* manganese solute at the Σ5 (310)[001] coincidence-site-lattice symmetric tilt boundary in bcc molybdenum, areal solute density 1/0.78 nm⁻²: DFT-PBEsol (remark: the same calculation in r2SCAN missed its lab check) segregation energy at the most stable site, relative to a substitutional site in bulk Mo (negative = favorable segregation) -0.32 eV